Simulation summary

Crystal & Symmetry & System & Theory & Remark & Result \\
\hline
cubic Sc2O3 & Ia-3 & Mg on Sc's site next to a vacancy of O, charge +1, on the Sc site with 6 O at 2.08 to 2.16 Å, atom: Sc with 5 O at 1.97 to 2.10 Å, 2.3 Å from the defect & r2SCAN ΔSCF & such values missed their lab check, which had only other elements & Sc 2p BE shift referenced to the same crystallographic site in the pristine host 0.17 eV; Sc 2p core-level binding energy shift relative to the average over Sc sites in the perfect crystal 0.25 eV; Sc 2p initial-state CLS vs. the equivalent site in defect-free bulk 0.22 eV; final-state contribution to the Sc 2p core-level shift relative to the same site in the perfect crystal -0.05 eV \\
beta-Si$_3$N$_4$ & - & vacancy-carbon pair ($\mathrm{Vac_{N}}$–$\mathrm{C_{N}}$), 3-fold Si-coordinated N site (mean distance 1.73 Å) and 3-fold Si-coordinated N site (mean distance 1.74 Å), total magnetic moment 0 μB for q = 0 and 1 μB for q = -1 & DD-r2SCAN & such values missed their lab check & Franck–Condon energy E$_{FC}$ in final charge state 0, from the ground-state geometry of initial charge state -1 1.22 eV; Franck–Condon energy E$_{FC}$ in final charge state -1, from the ground-state geometry of initial charge state 0 1.67 eV \\
monoclinic ZrO2 & P21/c & F on O's site next to Ge on Zr's site, charge 0, spin 1/2, on the O site with 3 Zr at a mean 2.09 Å, about C1 symmetry, nucleus: Zr with 7 O at 2.06 to 2.28 Å, 3.74 Å from the atom with the most spin & PBEsol on HSE06 geometries & this charge is never the stable one & ⁹¹Zr nuclear quadrupole coupling constant (NQCC) -20.6 MHz; site spin magnetisation (Voronoi-cell integration) 0.006 electrons \\
clean (001)-oriented monoclinic HfO$_2$ surface & - & surface O atom (bonded to 2 Hf, and to Si of the adsorbate; level with the adsorbate-free surface's top heavy atom) beside reacted Si2H6 (split into H5Si2 (on Hf and O) and H (on Hf)), adsorbate coverage of 0.95 per nm² & r2SCAN+rVV10 & the surface is metastable, as it has a lower form; other products may be lower & shortest O-Hf bond distance 2.09 angstrom; length of the longest oxygen–hafnium bond 2.29 angstrom; O–Si bond length to the adsorbate 1.65 angstrom \\
CHF3 adsorbed on α-cristobalite SiO2(101) with 4.9 F per nm² & - & coverage 0.61 per nm², intact & HSE06-D3//r2SCAN+rVV10 & not checked against measurements & adsorption energy, negative when adsorption is favourable -0.20 eV \\
GaAs & - & tin-oxygen pair ($\mathrm{Sn_{Ga}}$–$\mathrm{O_{As}}$), charge +1, spin 1/2, about C3v symmetry, nucleus: As with 3 Ga at 2.46 to 2.47 Å and 1 Sn at 2.61 Å, 2.61 Å from the atom with the most spin, mean of 3 alike & PBEsol on HSE06 geometries & this charge is never the stable one; the isotropic part lacks core polarization; in a test radical the isotropic part was over 25% off the all-electron value & A$_{iso}$(⁷⁵As) 11.5 MHz; axial hyperfine interaction parameter b for ⁷⁵As (where A∥ = a + 2b) 27.1 MHz \\
short-circuited W(110)/Hf$_{0.5}$Zr$_{0.5}$O$_2$(001)/W(110) capacitor with a polar Pca2_1 film & - & 8 cation planes thick, ordered alloy, bcc W strained to fit the film, abrupt single-domain model, polarization relative to cubic fluorite, Ta replacing the metal in the top electrode's first plane & TASK on r2SCAN+rVV10 geometries & not checked against measurements; such voltages were far off in lab checks, mostly with the wrong sign & built-in potential at zero displacement field (top minus bottom electron barrier) -0.41 V \\
the gas-phase dissociation InH2(SMe)⁺ → InH2 + SMe⁺ (rearranged) & - & - & ωB97M-V//ωB97X-D3(BJ) & not checked against measurements & reaction energy for dissociation at 0 K 2.49 eV \\
interstitial H near the HfO$_2$/GaN(0001) interface & - & 0.1 Å into GaN from interface 2, N face (000-1) of GaN against HfO$_2$, bonded to 1 N at charge +1 and to 2 Hf at charge -1 & TASK & one site in one model; a metastable level in HSE06; the H stays a proton, with its electrons on the stack's own atoms; the same calculation in HSE06 missed its lab check & ε(0/-1) − E$_{VBM}$, GaN 1.52 eV \\
CH3OH adsorbed on Al/Cu-terminated η2-CuAl(001) (axes b < c < a) & - & - & RPBE//rev-vdW-DF2 & the same calculation in rev-vdW-DF2 missed its lab check & surface binding energy of the adsorbate, E$_b$ (negative if bound) -0.45 eV; formation energy taking CH$_4$(g), H$_2$O(g) and H$_2$(g) as reference states 0.84 eV \\
the gas-phase dissociation SeMePh → SeMe + Ph & - & - & CCSD(T)//ωB97X-D3(BJ) & not checked against measurements & BDE(0 K) 3.18 eV \\
rhombohedral BaTiO3 & R3m & Pd on Ba's site & HSE06 hybrid DFT & less sure for a partly filled d or f shell; the host's gap is unsure & transition level ε(−/2−) measured from the VBM 3.50 eV; transition level ε(−/2−) measured down from the CBM 0.65 eV \\
amorphous In-Zn oxide (In:Zn = 1:2) & - & O atom (bonded to 2 In and 2 Zn at 1.99 to 2.34 Å), defect-free, quenched sample 7 & LAK on r2SCAN geometries & such values missed their lab check; a learned potential made the glass & ¹⁷O quadrupole coupling constant (C_Q) 3.39 MHz \\
amorphous Ga$_2$O$_3$ (a-Ga$_2$O$_3$) & - & Ga atom (bonded to 5 O; 2.53 Å from the defect) at interstitial H (charge -1; as a hydroxyl; nearest metals Ga at 2.4 Å, Ga at 2.5 Å, Ga at 2.7 Å, Ga at 3.3 Å and Ga at 3.3 Å) & r2SCAN meta-GGA & such values missed their lab check; a learned potential made the glass; metals trap two of the electrons; includes a lasting rearrangement of the glass & ⁷¹Ga quadrupolar coupling constant C_Q -16.7 MHz; asymmetry parameter η of the electric field gradient tensor 0.27 \\
hydroxylated anatase TiO2(001), with 4.7 terminal OH per nm² & - & surface Ti atom (bonded to 5 O, and to O of the adsorbate; 1.5 Å below the adsorbate-free surface's top heavy atom) beside the adsorbed product of the step O-H* + Ti(OMe)4 → O-Ti(OMe)3* + MeOH, coverage 0.78 per nm² & HSE06 ΔSCF on r2SCAN+rVV10 geometries & its lab check passed, but had no case like this; the real surface's full reconstruction is left out; its calibration, in a metal, may not carry over; the product may have lower forms; less sure for a transition metal in a compound & E$_B$(Ti 2p3/2) (adsorbate-free surface E$_{vac}$ = 0, calibrated to one experimental line) 463.72 eV \\
V_Si near the interface of SiO$_2$ on the polar faces of 4H-SiC, model 3 & - & 5.8 Å into the 4H-SiC from interface 1, the Si face, (0001), of 4H-SiC against SiO2, at a site bonded to 4 C, Fermi level at the VBM of 4H-SiC, against Si & HISS & one site in one model; not checked against measurements & E$_{form}$(q = -1) 9.99 eV; E$_{form}$(q = -2) 12.92 eV; E$_{form}$(q = -3) 16.25 eV; E$_{form}$(q = -4) 20.27 eV \\
surface reaction CH$_3$OH_ads → CH$_3$O_ads + H_ads on Ir(211) with 12.8 × 10¹⁴ cm⁻² of preadsorbed F & - & surface cell area 1.09 nm² & harmonic transition-state theory on RPBE//rev-vdW-DF2 & the layer rearranges into a higher form than its reference, and a lower one may exist; the barrier may be far too high, as the path may not begin at the reactant's lowest pose & log₁₀(k_−1/s⁻¹), reverse step, per site with θ = 1 for each reacting adsorbate, T = 300 °C 7.9 \\
one Cl atom replacing one O atom in amorphous In-Ga-Zn oxide (In:Ga:Zn atomic ratio 2:3:1) & - & avg. over sites & r2SCAN meta-GGA & a learned potential made the glass; not checked against measurements; the sites that gave a value needn't be typical & Fermi level, counted upwards from the conduction band minimum, at which the ion takes two electrons and parts into a neutral O vacancy and a distant ion (charge +1) 0.41 eV \\
Si & - & lithium-indium pair ($\mathrm{Li_{i}}$–$\mathrm{In_{Si}}$), charge 0, C3v symmetry, atom: the defect's Li, with 9 Si and 1 In as neighbours & r2SCAN meta-GGA & - & Einstein wavenumber ν̃_E in the stiffest direction with the remaining atoms held fixed 418 cm⁻¹; Einstein wavenumber along the intermediate principal axis (all other atoms fixed) 371 cm⁻¹; lowest vibrational wavenumber from the single-atom partial Hessian (all other atoms frozen) 368 cm⁻¹; highest local vibrational mode (LVM) frequency with only this atom allowed to move (64-site supercell, single-k-point sampling) 419 cm⁻¹ \\
Pd interstitial in a-InGaZnO$_4$ & - & E$_F$ at midgap & HSE06 on r2SCAN geometries & not checked against measurements; a learned potential made the glass & energetically favoured charge state 2 e \\
clean Ru(0001) surface & - & band of the umbrella of CH3 bonded to Pt (the lower in wavenumber of 2 such; 2 modes per cell) at the reacting site after the step Pt(MeCp)Me3 → C9H15Pt* + H* (Pt(MeCp)Me3 dissociates at a C-H bond of the ring's methyl), cell area 1.0 nm² & rev-vdW-DF2 & such values missed their lab check in r2SCAN+rVV10; the product may have lower forms & intensity-weighted mean harmonic frequency 1205 cm⁻¹ \\
ordered Hf$_{0.5}$Zr$_{0.5}$O$_2$ & Pc, #7 & tantalum-aluminum pair ($\mathrm{Ta_{Hf}}$–$\mathrm{Al_{Zr}}$), chemically ordered alloy, most stable configuration at every charge state & r2SCAN meta-GGA & not checked against measurements & relaxation volume of the defect with charge -2, electron chemical potential at the VBM 1.3 Å³; trace of the relaxation volume tensor for q = -2, E$_F$ at the CBM -2.9 Å³; strain derivative of the defect formation energy, dE_f/dε, for biaxial tension in the (001) plane, q = -2, E$_F$ at the VBM -18 meV/%; formation energy change per unit tensile strain under [100] uniaxial stress, q = -2, E$_F$ at the valence band maximum 3 meV/% \\
non-crystalline GeS$_2$ & - & reaction S-S + HCl → S-Cl + H-S of one molecule with one S-S bond, at one 2.06 Å bond picked as typical, with the attacked S bonded to 1 S and 1 Ge, and the leaving S to 1 S and 1 Ge at an angle of 95° to the bond, before the molecule comes & r2SCAN+rVV10 & a learned potential made the glass & partial charge of the attacked sulfur from Bader analysis -0.32 e; Bader charge on the leaving S atom -0.32 e \\
bare CoSi2(111), ending in a Si-Co-Si trilayer & - & ordered monolayer of the carboxylic acid C11H5F17O2 (R-COOH → RCOO* + ½ H2, R = 1H,1H,2H,2H-perfluorodecyl), grafting density 2.73 molecules/nm², 1 per simulation cell & optB88-vdW on rev-vdW-DF2 geometries & not checked against measurements; noisy by about 0.05 eV & bare-surface work function Φ$_0$ 5.31 eV \\